First-principles data

rhombohedral InAl3(BO3)4 (R32)
functional: r²SCAN shifted to the HSE06 gap
ordinary refractive index at 589 nm: 1.78
index of refraction along c at a wavelength of 589 nm: 1.70

CoGa2IO8 (Cmmm)
functional: r²SCAN shifted to the HSE06 gap
n_a(589 nm): 2.30
RI at 589 nm (along b): 2.13
index of refraction along c at a wavelength of 589 nm: 2.39

C18H16CuNa2O16 (P-1)
functional: r²SCAN+rVV10 shifted to the HSE06 gap
refractive index at 589 nm in a direction 7° from the b axis: 1.56
index of refraction at 589 nm along a principal axis tilted 29° from a: 1.80
589 nm refractive index for polarization 19° off the c-axis: 1.89

triclinic Na2Cu2Si4O11·2H2O (P-1)
functional: r²SCAN shifted to the HSE06 gap
589 nm refractive index for polarization 46° off the c-axis: 1.55
index of refraction at 589 nm along a principal axis tilted 39° from a: 1.61
refractive index at 589 nm in a direction 5° from the b axis: 1.62

monoclinic LiSr2ScB4O10 (P2_1/c)
functional: r²SCAN shifted to the HSE06 gap
index of refraction at 589 nm approximately perpendicular to the bc-plane: 1.66
RI at 589 nm (along b): 1.73
589 nm refractive index for polarization 10° off the c-axis: 1.73

monoclinic sodium bismuth plutonium telluride Na3Bi2PuTe6 (C2/m)
functional: r²SCAN+rVV10 shifted to the HSE06 gap
n(589 nm, E ⊥ ab): 3.10
RI at 589 nm (along b): 3.46
n_a(589 nm): 3.46

monoclinic manganese chromium oxide Mn4CrO8 (C2/m)
functional: r²SCAN+U shifted to the HSE06 gap
index of refraction at 589 nm along a principal axis tilted 54° from a: 2.26
589 nm refractive index for polarization 21° off the c-axis: 2.72
RI at 589 nm (along b): 2.97

rhombohedral lithium tantalum niobium oxide Li8TaNb7O24 (R3)
functional: r²SCAN shifted to the HSE06 gap
ordinary refractive index at 589 nm: 2.25
index of refraction along c at a wavelength of 589 nm: 2.16

tetragonal lead magnesium chloride Pb2MgCl6 (P4_2/mnm)
functional: r²SCAN shifted to the HSE06 gap + SOC
ordinary refractive index at 589 nm: 2.02
index of refraction along c at a wavelength of 589 nm: 2.07

Tl2SnCl2F4 (C2/m)
functional: r²SCAN+rVV10 shifted to the HSE06 gap
589 nm refractive index for polarization 25° off the c-axis: 1.85
RI at 589 nm (along b): 1.88
index of refraction at 589 nm along a principal axis tilted 21° from a: 1.91

trigonal calcium silver aluminum fluoride CaAgAlF6 (P-31c)
functional: r²SCAN shifted to the HSE06 gap
ordinary refractive index at 589 nm: 1.48
index of refraction along c at a wavelength of 589 nm: 1.47

rhombohedral cesium cerium samarium sulfide Cs4CeSm3S8 (R-3m)
functional: r²SCAN+rVV10 shifted to the HSE06 gap
ordinary refractive index at 589 nm: 2.10
index of refraction along c at a wavelength of 589 nm: 2.03